formula & symmetry & system & functional & remark & result \\
\hline
boron arsenide & F$\bar{4}$3m & Ge substituting for As at the As core of a 30° Shockley partial, Burgers vector 1/6⟨112⟩, line along ⟨110⟩, glide plane (111), core structure: glide set, with its core atoms paired along the line, one defect per 13.5 Å of line & dielectric-dependent r2SCAN hybrid on r2SCAN geometries & the same calculation in r2SCAN missed its lab check in Si; includes the potential of a charged line, which depends on the cell & defect–dislocation binding energy for q = -1, positive for attraction 0.80 eV \\
germanium & Fd$\bar{3}$m & 90° Shockley partial dislocation with an Co interstitial, Burgers vector 1/6⟨112⟩, line along ⟨110⟩, glide plane (111), core structure: glide set, with the double-period reconstruction, one defect per 16.1 Å of line & r²SCAN & this method missed its lab check in Si & binding energy to the dislocation (positive = attractive) for a mid-gap Fermi level, charge state -1 at the core and +1 in the bulk 0.43 eV; defect–dislocation binding energy for q = +1, positive for attraction 0.38 eV; defect–dislocation binding energy for q = 0, positive for attraction 0.81 eV \\